Computed values

r2SCAN+rVV10 with HSE06 band edges gives the HfB₂(112̄0) (P6/mmm)/GaN(112̄0) (P6₃mc) contact (remark: this method failed a lab check: a barrier's change between two metals on one substrate) an electron barrier of 0.466 eV and a hole barrier of 2.73 eV.

r2SCAN with HSE06 band edges gives Cd on amorphous Al2O3 (remark: a learned potential made the glass; doubtful) a hole barrier of 4.58 eV.